cubic dirubidium hexafluoromanganate by r²SCAN with spin-orbit coupling in second variation → r2SCAN orbital moment on the atom with the largest magnetic moment -0.017 μB
CoFeP (P4/nmm, tetragonal) by r²SCAN with spin-orbit coupling in second variation → r2SCAN orbital moment on the atom with the largest magnetic moment 0.043 μB
F6FeIPb2 (P321, trigonal) by r²SCAN with spin-orbit coupling in second variation → r2SCAN orbital moment on the atom with the largest magnetic moment 0.067 μB
MnReF6 (I4/m) by r²SCAN with spin-orbit coupling in second variation → r2SCAN orbital moment on the atom with the largest magnetic moment 0.008 μB
CoLa (R-3m, rhombohedral) by r²SCAN with spin-orbit coupling in second variation → r2SCAN orbital moment on the atom with the largest magnetic moment 0.061 μB
LiMnTe2 (Pnnm, orthorhombic) by r²SCAN with spin-orbit coupling in second variation → r2SCAN orbital moment on the atom with the largest magnetic moment 0.043 μB
F5FePt (P-1, triclinic) by r²SCAN with spin-orbit coupling in second variation → r2SCAN orbital moment on the atom with the largest magnetic moment 0.045 μB
MnSiTh (P4/nmm, tetragonal) by r²SCAN with spin-orbit coupling in second variation → r2SCAN orbital moment on the atom with the largest magnetic moment -0.018 μB
B2FeTa2 (P4/mbm, tetragonal) by r²SCAN with spin-orbit coupling in second variation → r2SCAN orbital moment on the atom with the largest magnetic moment 0.095 μB
Au2CrF6K (P-31m, trigonal) by r²SCAN with spin-orbit coupling in second variation → r2SCAN orbital moment on the atom with the largest magnetic moment -0.027 μB
Heusler AlIr2Mn (Fm-3m, cubic) by r²SCAN with spin-orbit coupling in second variation → r2SCAN orbital moment on the atom with the largest magnetic moment 0.051 μB
Cl8FeOs (C2/c, monoclinic) by r²SCAN with spin-orbit coupling in second variation → r2SCAN orbital moment on the atom with the largest magnetic moment 0.024 μB
MnSiTa (Pnma, orthorhombic) by r²SCAN with spin-orbit coupling in second variation → r2SCAN orbital moment on the atom with the largest magnetic moment 0.065 μB
MnRuIrGa (F-43m) by r²SCAN with spin-orbit coupling in second variation → r2SCAN orbital moment on the atom with the largest magnetic moment 0.051 μB
Br7OsS (P1, triclinic) by r²SCAN with spin-orbit coupling in second variation → r2SCAN orbital moment on the atom with the largest magnetic moment 0.045 μB
BiLiMn (P4/nmm, tetragonal) by r²SCAN with spin-orbit coupling in second variation → r2SCAN orbital moment on the atom with the largest magnetic moment 0.081 μB